When AsIn<sub>4</sub>NSb<sub>2</sub> (P3m1, #156) is calculated with PET-OMat-S (machine-learned potential), the volume is 29 Å³/atom.
When Au<sub>4</sub>RhSc<sub>5</sub> (P4/mmm, #123) (on the lattice of Sc5RhPd4) is calculated with vdW-DF-C09, the density of states within about 0.2 eV of the Fermi level is 0.718 states/eV per atom.